{"compound": "a free-standing (001) film of 6 cation layers cut from monoclinic (P21/c) Hf0.5Zr0.5O2", "system": "Hf and Zr in alternate planes, 2×1 cell, bare, doped with 1 Mg for Hf and 1 O vacancy per 53 Å² cell, dopants in the middle layers", "method": "one-shot HSE06 on r2SCAN+rVV10 orbitals and geometries", "remark": "not checked against measurements", "Mg solution energy with rocksalt MgO as source and monoclinic HfO₂ as sink [eV per Mg]": 1.402}